Calculated properties

formula  symmetry  theory  net moment [μB/atom]
alpha-WB  I41/amd  DFT (PBEsol)  0.00